| Compound | Space group | Case | experiment | Method | Energy of formation [eV per atom] |
|---|---|---|---|---|---|
| B-Nb2O5 | - | ISPIN = 1 | Nb2O5 (phase not stated): formation enthalpy -454.7 kcal/mol (298 K) | GGA-PBE | -2.65 |
| GdB2C2 | P4/mbm, No. 127 | - | - | GGA-PBE | -0.45 |
| NaCuFe2O4 | Pc, No. 7 | - | - | r²SCAN | -1.47 |
| LiBe2(BO3)F2 | R32, No. 155 | - | - | r²SCAN | -2.91 |